## rutile germania in #136, -2.4% [001] uniaxial strain
rSCAN results
strain energy Es: 8.740 meV atom⁻¹
tension-positive uniaxial stress: -12.31 GPa

## BaSrTi2O6 in P4/mmm, +1.2% biaxial strain in the (100) plane
rigid-ion Morse (force field) results
strain energy Es: 2.417 meV atom⁻¹
average in-plane stress (tensile positive): 2.557 GPa

## cubic Co1 Fe7 in #229, under biaxial strain of -1% in the (001) plane
SevenNet-l3i5 (machine-learned potential) results
strain energy Es: 1.131 meV atom⁻¹
average in-plane stress (tensile positive): -1.513 GPa

## rhombohedral ordered In0.4Ga0.2Al0.4As in #160, under biaxial strain of -2% in the (11-20) plane
DFT-PBEsol results
strain energy Es: 8.208 meV atom⁻¹
average in-plane stress (tensile positive): -2.630 GPa

## orthorhombic ordered CsAuBr2.5Cl0.5 in #42, under biaxial strain of -3% in the (001) plane
DFT-PBE results
strain energy Es: 5.435 meV atom⁻¹
average in-plane stress (tensile positive): -0.832 GPa

## monoclinic Cd2 Cl6 Zn1 in #12, under biaxial strain of +0.8% in the (010) plane
PET-MAD-S 1.6+D3(BJ) (machine-learned potential) results
strain energy Es: 0.437 meV atom⁻¹
average in-plane stress (tensile positive): 0.368 GPa

## monoclinic Ge2 Si1 in #12, under biaxial strain of +1% in the (001) plane
GFN1-xTB (tight binding) results
strain energy Es: 1.840 meV atom⁻¹
average in-plane stress (tensile positive): 1.237 GPa

## trigonal Co2 Ir1 in #164, +1.6% biaxial strain in (0001), no Poisson relaxation
SevenNet-l3i5 (machine-learned potential) results
strain energy Es: 13.04 meV atom⁻¹
average in-plane stress (tensile positive): 9.565 GPa